DFT results

According to PBEsol ΔSCF on HSE06 geometries, a Si atom (bonded to 4 O at 1.60 to 1.63 Å; 1.7 Å into the amorphous SiO2 from the interface) in a stack of SiO2 on Si(111) (remark: atoms' shifts narrowly missed their lab check; one small model of the interface; the frozen core made Si's shifts 12% too large in test molecules; includes this model's interface dipole) has a ΔBE(Si 2p) vs. the mean in the Si interior of 3.06 eV, a ΔE_B(Si 2p, initial state) relative to the Si interior mean of 1.20 eV and a core-hole screening contribution to the Si 2p shift with respect to the average line inside the elemental silicon of 1.86 eV. According to r²SCAN+rVV10, polar orthorhombic (space group No. 29, Pca2_1) Hf₀.₅Zr₀.₅O₂ containing W on 6.25% of cation sites and compensating cation-site vacancies on 3.12% of cation sites (zero pressure, one Zr₁₅Hf₁₄W₂O₆₄ SQS) has an ECN of O of 3.2 and a mean bond length at O sites of 2.112 Å.